* CsCl-type YTl (Pm-3m): the RPA on formation and cohesion (on PBEsol's orbitals) energy of formation from the elements within the RPA -0.45 eV/atom, E_coh (RPA) 3.53 eV/atom
* Sc₂RhAl₃ intermetallic (R3̄m): the RPA on formation and cohesion (on PBEsol's orbitals) energy of formation from the elements within the RPA -0.73 eV/atom, E_coh (RPA) 4.45 eV/atom
* Mg₄NiRh intermetallic (I422): the RPA on formation and cohesion (on PBEsol's orbitals) energy of formation from the elements within the RPA -0.27 eV/atom
* LiSrAs (lithium strontium arsenide) (Pnma): the RPA on formation and cohesion (on PBEsol's orbitals) energy of formation from the elements within the RPA -1.16 eV/atom, E_coh (RPA) 3.09 eV/atom